DFT results

LDA predicts that the strontium calcium iridium oxide SrCaIr2O6 (#12) (periodic 2/2 multilayer) has a density of states within about 0.4 eV of the Fermi level of 0.531 states/eV per atom and a largest spin moment on one atom of 0.000 μB.
r2SCAN gives CrFeNi8 (P4/n) (2 + 2 superlattice) a density of 8.775 g/cm³, a mean distance to the nearest neighbour of 2.456 Å, a lattice constant a of 5.558 Å, a lattice constant c of 7.073 Å, a mean distance from Cr to its 12 nearest neighbours of 2.507 Å and a mean distance from Fe to its 12 nearest neighbours of 2.486 Å.
MVS gives ZrPd2Ga (P63/mmc) a density of states within about 0.4 eV of the Fermi level of 0.574 states/eV per atom.
vdW-DF3-opt1 predicts that Y2Pt2NiPdIn2 (P3m1) (1 + 1 superlattice) has a calculated band gap of 0.0 eV.
WC gives FeN2 (Pnnm) a volume of 7 Å³/atom.
RPA@PBEsol predicts that intermetallic MnRhCoGa (#216) (remark: doubtful: it includes the strain energy of another functional's geometry) has an energy of formation of -0.4 eV/atom.
r2SCAN predicts that the manganese iron germanide Mn2FeGe (#216) (remark: doubtful: the run may have ended in a false, metastable or unconverged electronic or spin state) has a net moment of 2.0 μB/atom.
r2SCAN gives intermetallic CoRuCuAl2 (#31) (periodic 2/2 multilayer) a density of 7.410 g/cm³, a mean distance to the nearest neighbour of 2.492 Å, a lattice constant a of 2.925 Å, a lattice constant b of 5.826 Å, a lattice constant c of 14.60 Å and a mean distance from Ru to its 8 nearest neighbours of 2.564 Å.
PET-MAD-S 1.6 (machine-learned potential) gives the tantalum niobium gallium carbide TaNbGaC (#6) (periodic 1/1 multilayer) a bulk modulus of 175 GPa.
RPA@PBEsol predicts that MoMnCoGa (F-43m) (remark: doubtful: it includes the strain energy of another functional's geometry) has an energy of formation of -0.1 eV/atom.
PBEsol gives CuAgSc2S4 (I-4) (1 + 1 superlattice) a mean electron mass of 0.88 m_e.
N12 predicts that intermetallic SrAuSnPb (#12) (periodic 2/2 multilayer) has a volume of 29 Å³/atom.
r2SCAN gives the calcium cerium sulfide CaCe3S4 (#65) a largest spin moment on one atom of 0.786 μB.
HSE06+D3 predicts that InHS (#2) has a volume of 23 Å³/atom.
vdW-DF2 gives SnGeSi2C2 (#119) (periodic 1/1 multilayer) a volume of 18 Å³/atom.
PBEsol predicts that the cesium ruthenium iodide Cs2RuI6 (#225) has a net moment of 0.2 μB/atom.
PBEsol predicts that intermetallic AlYAg2 (#225) has a volume of 19 Å³/atom.
r2SCAN predicts that the calcium zinc cadmium phosphide Ca2ZnCdP2 (#8) (periodic 1/1 multilayer) has a median energy of the optical transitions of 3.643 eV.
PBEsol gives the scandium indium aluminum nitride Sc2InAlN4 (#6) a shear modulus (Hill average) of 51.90 GPa, a Young's modulus (Hill average) of 138.9 GPa, a median energy of the optical transitions of 5.811 eV, a Poisson's ratio (Hill average) of 0.338, a longitudinal speed of sound in a polycrystal of 6.893 km/s and a transverse speed of sound in a polycrystal of 3.408 km/s.
PET-MAD-S 1.6 (machine-learned potential) predicts that Ir4Ta2ScYSb4 (#6) (periodic 1/1 multilayer) has a volume of 21 Å³/atom.
MS-PBEl gives intermetallic VZnAlGa (#25) (periodic 2/2 multilayer) a density of states within about 0.4 eV of the Fermi level of 0.546 states/eV per atom.
PET-OMat-S (machine-learned potential) gives intermetallic SrNiCuAu (#7) (periodic 2/2 multilayer) an energy of formation of -0.2 eV/atom.
LDA gives a sheet of MgCaSbI (bilayer, 180° twist, I on top of I) a calculated smallest direct gap of 1.984 eV.
LDA gives the strontium antimonide SrSb2 (#11) a density of states within about 0.4 eV of the Fermi level of 0.291 states/eV per atom.